Simulation summary

Formula, Space group, Case, Theory, Remark, Result
Ru5Rh, C2/m, -2.4% biaxial strain in the (001) plane, DFT-HSE06, -, electronic DOS in a window of about ±0.4 eV centered on the Fermi energy 0.669 states/eV per atom
Pb2NbSnO6, "P4/mmm, #123", -, DFT-PBEsol, doubtful, electronic DOS in a window of about ±0.2 eV centered on the Fermi energy 0.363 states/eV per atom